Relaxed structures from a DFT study of these cases:
- solid Co(hfac)2(H2O)2; molecular crystal
- gaseous Co(hfac)2(H2O)2

They can include metastable forms, forms that only their symmetry keeps from distorting, and reference structures, such as a clean host or a free molecule. Many lattices were held, and may come from another functional.

The crystal (CoC10H6O6F12, net moment 6 μB), relaxed in rev-vdW-DF2 with the lattice free:
{"group": "C2/c", "cell": {"a": 20.975, "b": 8.022, "c": 9.526, "beta": 94.07}, "sites": [["C", "8f", 0.0972, 0.2911, 0.9025], ["C", "8f", 0.1125, 0.4157, 0.0233], ["C", "8f", 0.1363, 0.1348, 0.705], ["C", "8f", 0.1469, 0.2379, 0.8218], ["C", "8f", 0.1936, 0.0781, 0.6252], ["Co", "4e", 0, 0.0783, 0.75], ["F", "8f", 0.0853, 0.4336, 0.4906], ["F", "8f", 0.0876, 0.3616, 0.144], ["F", "8f", 0.176, 0.4416, 0.0526], ["F", "8f", 0.1848, 0.1186, 0.4863], ["F", "8f", 0.199, 0.092, 0.1327], ["F", "8f", 0.2499, 0.3567, 0.3238], ["H", "8f", 0.0032, 0.1991, 0.4022], ["H", "8f", 0.0583, 0.09, 0.4721], ["H", "8f", 0.1954, 0.2794, 0.851], ["O", "8f", 0.0349, 0.1149, 0.3803], ["O", "8f", 0.0386, 0.2513, 0.8877], ["O", "8f", 0.083, 0.0763, 0.6523]]}

A free molecule (10 C, 1 Co, 12 F, 6 H and 6 O atoms, net moment 3 μB), relaxed in rev-vdW-DF2:
35
pbc="F F F"
H -1.775 -1.072 3.088
H 1.606 3.203 -0.991
H 1.389 -3.055 -1.221
H 2.462 -1.935 -1.316
H -1.125 -1.184 -3.07
H -2.167 -1.766 -2.069
F -2.128 2.298 1.532
F -3.873 1.055 1.038
F -2.985 0.957 3.046
F -0.861 -3.114 3.849
F -0.854 -4.474 2.122
F 1.007 -3.496 2.76
F 0.628 3.909 -3.029
F -1.071 2.608 -3.522
F 0.899 2.224 -4.411
F 3.778 1.264 1.236
F 2.827 3.234 1.029
F 1.957 1.732 2.375
O -1.426 0.118 -0.013
O -0.093 -2.32 0.489
O 0.199 0.476 -2.305
O 1.474 0.079 0.187
C -1.4 -1.078 2.069
C 1.319 2.156 -1.012
C -1.761 -0.033 1.207
C -0.614 -2.154 1.641
C 0.606 1.67 -2.114
C 1.72 1.322 0.041
O 1.6 -2.216 -1.679
O -1.23 -1.824 -2.336
C -2.694 1.076 1.722
C -0.333 -3.312 2.612
C 0.266 2.622 -3.272
C 2.577 1.905 1.176
Co 0.077 -0.877 -0.859

A free molecule (10 C, 1 Co, 12 F, 6 H and 6 O atoms, net moment 3 μB), relaxed in rev-vdW-DF2:
35
pbc="F F F"
H -2.313 -0.671 -2.762
H -0.583 1.393 3.348
H 2.486 -2.516 -0.447
H 2.306 -2.371 1.092
H 3.295 1.077 -0.671
H 2.573 1.117 -2.049
F -2.498 2.285 -0.554
F -1.548 2.895 -2.441
F -3.231 1.483 -2.461
F -0.635 -3.985 -2.144
F -2.067 -2.93 -3.43
F 0.048 -3.049 -4.012
F 1.923 3.665 1.813
F 2.92 2.398 3.305
F 0.911 3.192 3.705
F -2.878 -0.915 1.62
F -1.734 -2.082 3.091
F -2.427 -0.06 3.593
O -0.052 1.029 -0.985
O 0.669 -1.632 -1.609
O 1.864 0.984 1.115
O -0.153 -0.995 1.052
C -1.376 -0.543 -2.228
C -0.07 0.897 2.529
C -1.094 0.698 -1.641
C -0.466 -1.606 -2.191
C 1.136 1.431 2.062
C -0.617 -0.28 2
O 2.619 -1.895 0.299
O 2.895 0.506 -1.359
C -2.11 1.843 -1.781
C -0.796 -2.901 -2.949
C 1.716 2.684 2.734
C -1.925 -0.831 2.59
Co 1.21 -0.314 -0.232
